DFT results

At the r2SCAN+U level, CsFe2F6 (Pnma) shows a shear elastic modulus of 26.1 GPa, a Young's modulus of 64.6 GPa, a Poisson's ratio of 0.24, a theoretical density of 4.24 g/cc, a bulk modulus under hydrostatic loading of 39.4 GPa and a universal anisotropy factor A_U of 0.34.
According to DFT-r2SCAN, Au2Zn2Sn (I4/mmm, no. 139) has an electron occupation of the 5d subshell per gold atom of 9.7, a band center ε_5d − E_F of occupied Au states of -5.09 eV, an electron occupation of the 3d subshell per zinc atom of 10, a band center ε_3d − E_F of occupied Zn states of -7.71 eV, an electron occupation of the 5s subshell per tin atom of 1.8 and a band center ε_5s − E_F of occupied Sn states of -6.75 eV.